First-principles data

PbNi₂Cl₆ [P-31m] was studied in MACE-MPA-0 (machine-learned potential), where its lowest zone-center optical phonon frequency (negative if imaginary) equals 55.74 cm⁻¹.

Within r2SCAN meta-GGA, AuGaClBr₃ [P1] is found to have a lowest zone-center optical phonon frequency (negative if imaginary) of 29.33 cm⁻¹.

Within GGA-PBEsol, AgCu2Sb4 [R-3m] is found to have a lowest zone-center optical phonon frequency (negative if imaginary) of 48.01 cm⁻¹.

Within GGA-PBEsol, ScRh₄Ga₃ [R-3m] is found to have a lowest zone-center optical phonon frequency (negative if imaginary) of 114.3 cm⁻¹.

GaAlPSb [P2/m] was studied in GGA-PBEsol, where its lowest zone-center optical phonon frequency (negative if imaginary) equals 13.75 cm⁻¹.

NbFe₄Co [F-43m] was studied in r2SCAN meta-GGA (remark: doubtful), where its lowest zone-center optical phonon frequency (negative if imaginary) equals -169.7 cm⁻¹.

Mg2Sc2Au [I4/mmm] was studied in PET-OMat-S (machine-learned potential), where its lowest zone-center optical phonon frequency (negative if imaginary) equals 78.37 cm⁻¹.

Ag₃Cu₃Sn₂ [R3m] was studied in PET-OMat-S (machine-learned potential), where its lowest zone-center optical phonon frequency (negative if imaginary) equals 32.72 cm⁻¹.